AlB2-type ZrB2: calculated and measured properties

Density. Measurements give 6.17 g/cm³ (AlB2 type), 6.08 g/cm³, 6.12 g/cm³ (hexagonal) and 6.09 g/cm³ (AlB2 type, X-ray density). Calculations give 6.32 g/cm³ with DFT (LDA), 6.1 g/cm³ with r2SCAN+rVV10, 6.199 g/cm³ with DFT-PBEsol, 6.071 g/cm³ with DFT-r2SCAN and 6.071 g/cm³ with DFT-PBE.

C11. In the lab it is 568 GPa (hexagonal). Calculations give 577.7 GPa with DFT-r2SCAN, 604.4 GPa with DFT-HSE06, 586 GPa with DFT-PBEsol, 514 GPa with BLYP, 562 GPa with DFT-PBE, 605.1 GPa with DFT (LDA), 512.5 GPa with PET-OMAD-S (machine-learned potential), 568 GPa with vdW-DF3-opt2, 594 GPa with r2SCANh, 624 GPa with HSEsol, 581 GPa with LAK, 617 GPa with PBE0, 587 GPa with revTPSS and 549 GPa with revPBE.

Formation energy. In the lab it is -78 kcal/mol, or -1.13 eV/atom (formation enthalpy, C32, 298 K), -324 kJ/mol, or -1.119 eV/atom (formation enthalpy, 298 K), -76.7 kcal/mol, or -1.11 eV/atom (formation enthalpy, 298 K) and -322.6 kJ/mol, or -1.115 eV/atom (formation enthalpy, C32, 298 K). Calculations give -1.019 eV/atom with DFT-PBE, -1.117 eV/atom with PBE0, -1.107 eV/atom with TM, -1.083 eV/atom with DFT-PBEsol, -1.087 eV/atom with AM05, -1.149 eV/atom with revPBE+D3, -1.073 eV/atom with PET-MAD (a learned potential that was trained on r2SCAN), at its own relaxed structure and not DFT's, -1.115 eV/atom with DFT-HSE06, -0.999 eV/atom with MACE-MPA-0 (a learned potential that was trained on PBE), at its own relaxed structure and not DFT's, -1.051 eV/atom with rev-vdW-DF2, -1.09 eV/atom with vdW-DF-cx, -1.067 eV/atom with DFT-r2SCAN, -1.073 eV/atom with PET-OMATPES (a learned potential that was trained on r2SCAN), at its own relaxed structure and not DFT's and -1.102 eV/atom with DFT (LDA).